Computed values

## AgAuSrSnCl$_6$ [R3, #146]
DFT (r2SCAN) results
remark: doubtful
directionally averaged hole effective mass (harmonic mean): 2.608 m₀